Calculated properties

## PtNiCu3Al5 (P4mm)
DFT-r2SCAN results
B_0: 154 GPa

## In5AuAlN7 (R3m)
DFT-PBEsol results
DOS within ~0.4 eV of E_F: 0.198 states/eV per atom